Crystal & System & Functional & Remark & Core-level Ru 3d5/2 binding-energy shift (relative to the substrate's own line) [eV] \\
\hline
pristine RuAl(110) & surface Ru atom (bonded to 6 Al and 4 Ru, and to Br of the adsorbate; 0.1 Å above the adsorbate-free surface's top heavy atom; one of 2 alike) beside adsorbed atomic Br, θ = 1.00 nm⁻² & PBEsol ΔSCF on r2SCAN+rVV10 geometries & its lab check passed, but had no case like this & 0.07 \\